| Formula | Space group | Case | Method | Remark | Result |
|---|---|---|---|---|---|
| triclinic zinc mercury sulfide Zn₂HgS₃ | P1 | - | HSE06+D3(BJ) | - | calculated band gap 1.68 eV |
| tetragonal Sc-Ti-Fe compound ScTi₂Fe₃ | P4/mmm | - | LDA | doubtful: it includes the strain energy of another functional's geometry | formation energy -0.32 eV per atom |
| calcium yttrium zirconium nitride Ca₃YZr₂N₆ | - | thin (010)-oriented layer, thickness ≈ 10 Å, indexed as {11-20} in the underlying hexagonal cell, Mg substituted for the outermost Ca | GAM | - | density of states within about 0.2 eV of the Fermi level 0.680 states/eV per atom |
| triclinic barium bismuth selenide BaBiSe₃ | P-1 | sulfur at the selenium position (5-fold site), 1/18 substitution | r2SCAN+SOC | doubtful: it includes the strain energy of another functional's geometry | substitution energy -0.07 eV |
| rhombohedral chromium palladium carbide Cr₂Pd₂C | R-3m | - | MACE-MPA-0 (machine-learned potential) | - | elastic constant C44 58.79 GPa; Poisson's ratio (Hill average) 0.316; longitudinal speed of sound in a polycrystal 5.278 km/s; transverse speed of sound in a polycrystal 2.736 km/s; elastic Debye temperature 397.4 K |
| trigonal yttrium iridium oxide YIr₂O₆ | P-31m | - | MACE-MPA-0 (machine-learned potential) | not the ground state | shear modulus (Hill average) 44.64 GPa; Young's modulus (Hill average) 120.3 GPa; elastic constant C11 242.4 GPa; elastic constant C12 135.8 GPa; elastic constant C13 101.5 GPa; elastic constant C33 126.1 GPa |
| RbScGaF7 | Amm2 | - | r²SCAN | - | formation energy -3.47 eV per atom |
| tetragonal CaRhGeSi₂ | I4mm | - | PET-OMAD-S (machine-learned potential) | without LO-TO splitting | highest zone-center phonon frequency 363 cm⁻¹ |
| In2Ga3As2Sb3 | Imm2 | (100) surface, 4.3 Å film | r2SCAN+D4+SOC | doubtful: it includes the strain energy of another functional's geometry | surface energy 0.53 J/m² |
| (100)-oriented orthorhombic MgLaNO surface | Pca2₁ | film thickness 11.4 Å | r2SCAN+D3(BJ)-ATM | - | surface energy 1.01 J/m² |
| rhombohedral calcium lanthanum chromium oxide CaLa₂CrO₆ | R-3 | chlorine at the oxygen position, 1/18 substitution | r²SCAN | doubtful: the cells may differ in a second way, such as a distortion that only some of them made, so their differences needn't come from the stated change | density of states within about 0.4 eV of the Fermi level 0.173 states/eV per atom |
| (010)-oriented monoclinic titanium vanadium silicide Ti₂V₃Si₄ surface | P2₁/c | film thickness 6.4 Å | PBEsol | - | density of states within about 0.2 eV of the Fermi level 0.889 states/eV per atom |
| orthorhombic Mg-Ag-In compound Mg₂Ag₃In | Cmmm | - | LDA | doubtful: it includes the strain energy of another functional's geometry | formation energy -0.20 eV per atom |
| VNi3 | P63/mmc | - | PBEsol | - | bulk modulus 242 GPa |
| BaB2GeO6 | R-3 | N substituting for O, 1 in 24 | r2SCAN+rVV10 | - | net spin moment of the cell 1 μB; largest spin moment on one atom 0.505 μB |
| Ti4SnC2P | P-6m2 | W substituting for Ti (site 2 of 2), 1 in 16 | HSE06 | - | substitution energy 1.65 eV |